DFT results

VTa2NbS8 [Pmmm], -1% biaxial strain in the (001) plane by r²SCAN → magnetic moment per atom 0.16 μ_B/atom
WMoO6 [P21], +0.75% uniaxial strain along [100] by HSE06@PBE (remark: doubtful: the cells may differ in a second way, such as a distortion that only some of them made, so their differences needn't come from the stated change) → computed bandgap energy 3.03 eV
Cd3SeTe2 [I-4m2], -0.8% biaxial strain in the (001) plane by PBE0@PBE (remark: doubtful: the k-mesh, or the interpolation on it, may be too coarse) → computed minimum direct energy gap 1.987 eV
SnCdSSe [Pmm2] by LDA → V/N 29.3 A^3/atom